Calculated properties

- AlCuNi (space group P3m1, No. 156): r2SCAN+rVV10 electronic density of states near the Fermi level (within about 0.4 eV) 0.569 states/eV per atom
- Co2VZrSi2 (space group Pmn2_1, No. 31): GGA-PBEsol electronic density of states near the Fermi level (within about 0.4 eV) 0.817 states/eV per atom
- WTaCN (space group Pmm2, No. 25), Bi substituting for Ta (Bi(Ta)), 12.5% Bi: LDA electronic density of states near the Fermi level (within about 0.4 eV) 0.174 states/eV per atom
- Zn3AgTiP4 (space group P-43m, No. 215): GGA-PBE (remark: doubtful) electronic density of states near the Fermi level (within about 0.4 eV) 0.386 states/eV per atom
- NbRe3S4Te4 (space group R3m), neutral S-on-Re antisite, 24-atom cell: GGA-PBEsol electronic density of states near the Fermi level (within about 0.4 eV) 0.394 states/eV per atom
- ordered Hf0.5Ti0.5Se2, Cl substituting for Se (Cl(Se)) (next to 2 Hf and 1 Ti) in a sheet, 12.5% Cl: MS2 (remark: doubtful) electronic density of states near the Fermi level (within about 0.4 eV) 0.345 states/eV per atom
- PbSi2Ge3 (space group F222, No. 22): GGA-PBEsol electronic density of states near the Fermi level (within about 0.4 eV) 0.139 states/eV per atom
- Ag2Au (space group P-3m1, No. 164), In substituting for Ag (In(Ag)), 5.56% In: GGA-PBE (remark: doubtful: the k-mesh, or the interpolation on it, may be too coarse) electronic density of states near the Fermi level (within about 0.4 eV) 0.247 states/eV per atom
- NbSiC2 (space group R3m), neutral Nb vacancy, 28-atom cell: revPBE (remark: doubtful) electronic density of states near the Fermi level (within about 0.4 eV) 0.269 states/eV per atom
- A15 niobium-germanium (space group Pm-3n, No. 223), neutral vacancy on the Nb sublattice (V(Nb)), 32-atom cell: r²SCAN (remark: doubtful: the average over energy may be far from the value at the Fermi level itself, and can even change the other way) electronic density of states near the Fermi level (within about 0.4 eV) 0.867 states/eV per atom
- body-centered cubic molybdenum, substitutional Re impurity (Re(Mo)), 12.5% Re: MS2 electronic density of states near the Fermi level (within about 0.4 eV) 0.699 states/eV per atom
- hexagonal Laves phase Mg2Ca, neutral vacancy on the Mg sublattice (V(Mg)) (6-fold site), 36-atom cell: WC electronic density of states near the Fermi level (within about 0.4 eV) 0.677 states/eV per atom